DFT results

wurtzite AlP (P63mc), (11-20) surface, 3.9 Å film by revTPSS → ionization potential (IP) 6.03 eV
RbLaSe2(11-20) surface (R-3m), film 13.2 angstroms in thickness by r²SCAN+D3(BJ) → ionization potential (IP) 4.44 eV